Relaxed structures from a DFT study of IrCl(CO)3 adsorbed on Al/Ir-terminated IrAl(110) precovered with 15.6 Ir per nm²

They can include metastable forms and reference structures, such as a clean host or a free molecule. Learned potentials proposed many of the starting structures, and made any amorphous part.

A slab (Al32C3ClIr49O3), relaxed in rev-vdW-DF2 with the first 32 atoms held:
88
Lattice="10.4141 0 0 -3.4714 9.8185 0 0 0 25" pbc="T T F"
Ir 0.868 1.227 6
Al 3.471 1.227 6
Ir 6.075 1.227 6
Al 8.678 1.227 6
Al 0 3.682 6
Ir 2.603 3.682 6
Al 5.207 3.682 6
Ir 7.81 3.682 6
Ir -0.868 6.136 6
Al 1.736 6.136 6
Ir 4.339 6.136 6
Al 6.943 6.136 6
Al -1.736 8.591 6
Ir 0.868 8.591 6
Al 3.471 8.591 6
Ir 6.075 8.591 6
Al 0 0 8.126
Ir 2.603 0 8.126
Al 5.207 0 8.126
Ir 7.81 0 8.126
Ir -0.868 2.455 8.126
Al 1.736 2.455 8.126
Ir 4.339 2.455 8.126
Al 6.943 2.455 8.126
Al -1.736 4.909 8.126
Ir 0.868 4.909 8.126
Al 3.471 4.909 8.126
Ir 6.075 4.909 8.126
Ir -2.603 7.364 8.126
Al 0 7.364 8.126
Ir 2.603 7.364 8.126
Al 5.207 7.364 8.126
Ir 0.872 1.233 10.22
Al 3.469 1.215 10.23
Ir 6.077 1.22 10.19
Al 8.68 1.24 10.236
Ir 2.619 3.67 10.248
Al -1.736 8.596 10.226
Ir 0.849 8.575 10.222
Al 3.464 8.581 10.206
Ir 6.062 8.584 10.233
Al 0.027 3.689 10.263
Al 5.239 3.676 10.267
Ir 7.826 3.683 10.278
Ir -0.867 6.142 10.265
Al 1.728 6.111 10.262
Ir 4.36 6.133 10.252
Al 6.944 6.121 10.293
Ir 7.699 0.052 12.25
Ir 2.549 0.037 12.33
Ir -0.782 2.43 12.336
Ir 4.42 2.375 12.278
Al 3.491 4.943 12.35
Ir -2.603 7.438 12.311
Ir 2.587 7.387 12.269
Al 1.639 9.787 12.346
Al -1.672 4.918 12.417
Ir 0.923 4.85 12.387
Ir 6.102 4.855 12.425
Al 6.852 9.815 12.358
Al 0.01 7.354 12.478
Al 5.212 7.394 12.477
Al 1.876 2.517 12.568
Al 7.059 2.537 12.628
Ir 6.163 0.992 14.344
Ir 0.957 1.061 14.348
Ir 4.098 3.735 14.425
Ir 1.386 8.413 14.449
Ir 8.783 0.924 14.506
Ir 2.745 6.035 14.537
Ir -1.216 8.324 14.527
Ir 4.007 8.445 14.54
Ir 6.592 8.46 14.477
Ir -1.176 3.631 14.586
Ir 7.969 5.936 14.551
Ir 5.3 6.095 14.644
Ir 0.089 5.978 14.659
Ir 3.532 0.907 14.889
Ir 1.49 3.729 14.946
Ir 6.635 3.761 14.928
C 3.666 0.585 16.703
C 1.392 2.919 16.76
Ir 3.445 3.036 16.808
Cl 5.952 2.833 17.018
O 0.623 2.54 17.577
O 3.736 0.135 17.778
C 3.404 4.494 17.951
O 3.386 5.446 18.603

A slab (Al32C3ClIr49O3), relaxed in rev-vdW-DF2 with the first 32 atoms held:
88
Lattice="10.4141 0 0 -3.4714 9.8185 0 0 0 25" pbc="T T F"
Ir 0.868 1.227 6
Al 3.471 1.227 6
Ir 6.075 1.227 6
Al 8.678 1.227 6
Al 0 3.682 6
Ir 2.603 3.682 6
Al 5.207 3.682 6
Ir 7.81 3.682 6
Ir -0.868 6.136 6
Al 1.736 6.136 6
Ir 4.339 6.136 6
Al 6.943 6.136 6
Al -1.736 8.591 6
Ir 0.868 8.591 6
Al 3.471 8.591 6
Ir 6.075 8.591 6
Al 0 0 8.126
Ir 2.603 0 8.126
Al 5.207 0 8.126
Ir 7.81 0 8.126
Ir -0.868 2.455 8.126
Al 1.736 2.455 8.126
Ir 4.339 2.455 8.126
Al 6.943 2.455 8.126
Al -1.736 4.909 8.126
Ir 0.868 4.909 8.126
Al 3.471 4.909 8.126
Ir 6.075 4.909 8.126
Ir -2.603 7.364 8.126
Al 0 7.364 8.126
Ir 2.603 7.364 8.126
Al 5.207 7.364 8.126
Ir 0.85 1.239 10.21
Ir 6.071 1.238 10.228
Al 5.23 3.679 10.249
Al 1.747 6.127 10.237
Ir 4.343 6.143 10.244
Al 6.961 6.142 10.216
Al -1.761 8.564 10.191
Ir 0.85 8.58 10.221
Al 3.452 8.587 10.212
Ir 6.042 8.594 10.221
Al 3.47 1.244 10.279
Al 8.692 1.253 10.291
Al 0.03 3.669 10.301
Ir 2.629 3.68 10.274
Ir 7.843 3.688 10.263
Ir -0.86 6.12 10.268
Ir -1.079 9.81 12.221
Ir 7.674 0.001 12.306
Ir 6.118 4.947 12.268
Ir 2.549 7.41 12.316
Ir 7.745 7.37 12.299
Ir -0.778 2.482 12.426
Ir 4.46 2.473 12.386
Al 7.098 2.47 12.447
Ir 0.959 4.939 12.354
Al 5.161 7.372 12.44
Al 1.539 9.781 12.362
Al 6.763 9.793 12.369
Al -1.619 4.883 12.535
Al 3.567 4.901 12.452
Al -0.052 7.385 12.457
Al 1.86 2.487 12.563
Ir 6.112 0.997 14.305
Ir 0.91 0.938 14.358
Ir 3.528 0.84 14.481
Ir 6.383 3.627 14.512
Ir 2.517 5.844 14.505
Ir 5.082 5.897 14.53
Ir 7.711 5.923 14.524
Ir 1.265 8.341 14.481
Ir 3.87 8.291 14.506
Ir 6.473 8.332 14.459
Ir -1.313 8.4 14.502
Ir -0.126 5.964 14.568
Ir 3.777 3.536 14.687
Ir 8.649 0.778 14.813
Ir 1.136 3.645 14.796
Ir 8.89 3.564 14.873
Ir -0.065 1.972 16.587
C 1.519 3.334 16.739
C 8.623 0.761 16.779
Cl 8.844 3.906 17.266
O 2.243 3.717 17.584
O 8.007 0.352 17.694
C 0.829 0.823 17.757
O 1.409 0.077 18.418

A slab (Al32C3ClIr49O3), relaxed in rev-vdW-DF2 with the first 32 atoms held:
88
Lattice="10.4141 0 0 -3.4714 9.8185 0 0 0 25" pbc="T T F"
Ir 0.868 1.227 6
Al 3.471 1.227 6
Ir 6.075 1.227 6
Al 8.678 1.227 6
Al 0 3.682 6
Ir 2.603 3.682 6
Al 5.207 3.682 6
Ir 7.81 3.682 6
Ir -0.868 6.136 6
Al 1.736 6.136 6
Ir 4.339 6.136 6
Al 6.943 6.136 6
Al -1.736 8.591 6
Ir 0.868 8.591 6
Al 3.471 8.591 6
Ir 6.075 8.591 6
Al 0 0 8.126
Ir 2.603 0 8.126
Al 5.207 0 8.126
Ir 7.81 0 8.126
Ir -0.868 2.455 8.126
Al 1.736 2.455 8.126
Ir 4.339 2.455 8.126
Al 6.943 2.455 8.126
Al -1.736 4.909 8.126
Ir 0.868 4.909 8.126
Al 3.471 4.909 8.126
Ir 6.075 4.909 8.126
Ir -2.603 7.364 8.126
Al 0 7.364 8.126
Ir 2.603 7.364 8.126
Al 5.207 7.364 8.126
Ir 0.873 1.238 10.217
Ir 6.066 1.23 10.219
Al 1.745 6.115 10.24
Ir 4.345 6.129 10.248
Al 6.956 6.141 10.24
Al -1.752 8.592 10.201
Ir 0.839 8.587 10.227
Al 3.444 8.562 10.196
Ir 6.048 8.59 10.222
Al 8.696 1.249 10.268
Al 3.481 1.251 10.293
Al 0.036 3.679 10.265
Ir 2.634 3.676 10.265
Al 5.225 3.666 10.269
Ir 7.837 3.688 10.273
Ir -0.861 6.137 10.258
Ir 4.171 9.807 12.235
Ir 2.444 0.007 12.292
Ir 6.1 4.938 12.299
Ir 2.555 7.351 12.297
Ir 7.784 7.431 12.297
Ir -0.71 2.433 12.374
Ir 4.428 2.486 12.424
Al 7.09 2.466 12.45
Al -1.624 4.902 12.44
Ir 0.964 4.885 12.355
Al -0.029 7.364 12.447
Al 5.182 7.368 12.444
Al 1.553 9.769 12.359
Al 6.778 9.779 12.378
Al 3.571 4.87 12.51
Al 1.903 2.508 12.578
Ir 6.152 0.928 14.291
Ir 0.957 1.031 14.395
Ir 8.752 0.844 14.49
Ir 6.369 3.595 14.532
Ir 2.526 5.847 14.526
Ir 7.712 5.855 14.48
Ir -1.28 8.331 14.514
Ir 1.328 8.279 14.467
Ir 3.942 8.381 14.484
Ir 6.519 8.352 14.481
Ir 8.927 3.556 14.624
Ir -0.15 5.952 14.553
Ir 5.109 5.957 14.556
Ir 3.591 0.778 14.726
Ir 3.804 3.528 14.899
Ir 1.109 3.695 14.871
Ir 2.183 1.971 16.639
C 3.799 0.619 16.688
C 0.849 3.564 16.848
Cl 3.847 3.746 17.302
O 4.43 0.092 17.529
O 0.278 4.104 17.722
C 1.247 0.943 17.883
O 0.635 0.271 18.592
